DFT results

Task: estimate the r2SCAN result for BaCoTe3 [P4mm].
Answer: magnetic moment 0.00 μB per atom

Q: What does PBEsol+DMFT at 600 K with a fixed double counting give for the palladium selenide Pd$_7$Se$_4$ [P2$_1$2$_1$2, #18]?
A: The spectral weight on magnetic ions normalised to the total at the poorer edge of the DMFT energy gap, assigned 0 if there is no gap or a broad band sets it is 0.00 %.

Task: estimate the r2SCAN result for Y$_2$CoNi$_9$ intermetallic [Pmma, #51].
Answer: ΔH$_f$ -0.27 eV atom⁻¹

Q: What does r2SCAN give for Ba5CAs2 [P1]?
A: The ΔH$_f$ is -0.85 eV atom⁻¹.

Q: What does r2SCAN give for Zn$_2$(SeO$_3$)(SeO$_4$) [P1, #1]?
A: The bulk elastic modulus is 41 GPa.

Task: estimate the r2SCAN result for rhombohedral BiAlO3 [R3c].
Answer: ΔH$_f$ -2.27 eV atom⁻¹

Task: estimate the r2SCAN result for ordered Mg$_{0.25}$Zn$_{0.75}$S [P$\bar{4}$3m, #215].
Answer: bulk elastic modulus 73 GPa

Q: What does r2SCAN give for ordered Cs$_{0.5}$Rb$_{0.5}$Au [I4$_1$/acd, #142]?
A: The atomic volume is 36.5 Å^3/atom.

Q: What does r2SCAN give for a (110) slab of Ag$_2$SiO$_3$ [Cmc2$_1$, #36]?
A: The γ$_{surf}$ is 0.60 J/m².

Q: What does r2SCAN give for Nb$_6$Mn$_6$ZnGaSi$_4$ [C2/m, #12]?
A: The atomic volume is 14.2 Å^3/atom.

Q: What does r2SCAN give for the niobium chromium carbide Nb$_2$Cr$_4$C$_3$ [P4/nmm, #129]?
A: The ΔH$_f$ is -0.21 eV atom⁻¹.

Task: estimate the r2SCAN+U result for the lithium nickel oxide Li$_2$NiO$_2$ [Cmc2$_1$, #36].
Answer: magnetic moment 0.00 μB per atom